{"formula": "ThSbAs", "sg": "Pnma", "xc": "DFT-r2SCAN", "magnetization M [Bohr magnetons per atom]": 0.00}
{"formula": "Pt5ZnAs", "sg": "P4/mmm", "xc": "DFT-r2SCAN", "magnetization M [Bohr magnetons per atom]": 0.00}
{"formula": "ZnSbAs", "sg": "I212121", "xc": "DFT-HSE06", "magnetization M [Bohr magnetons per atom]": 0.00}
{"formula": "Zr6NiTe2", "sg": "P-62m", "xc": "DFT-r2SCAN", "magnetization M [Bohr magnetons per atom]": 0.00}
{"formula": "doubly ordered perovskite NaLaMgWO6", "sg": "P21", "xc": "DFT-r2SCAN", "magnetization M [Bohr magnetons per atom]": 0.00}
{"formula": "Li4Br3(ClO2)3", "sg": "Pm", "xc": "r2SCAN+rVV10", "magnetization M [Bohr magnetons per atom]": 0.00}
{"formula": "Na2HgSiTe4", "sg": "I-42m", "xc": "r2SCAN+rVV10", "magnetization M [Bohr magnetons per atom]": 0.00}
{"formula": "CdZrN2", "sg": "R-3m", "xc": "DFT-r2SCAN", "magnetization M [Bohr magnetons per atom]": 0.00}